First-principles data

VRhIrGa (I-4m2) by DFT (r2SCAN) => bulk modulus B0 247 GPa
La3InO3 (C2/m) by DFT (r2SCAN) => bulk modulus B0 77 GPa
La8P3Te3S (R-3m) by r2SCAN+rVV10 => bulk modulus B0 63 GPa
La4Cu3Zn (Pmm2) by DFT (r2SCAN) => bulk modulus B0 51 GPa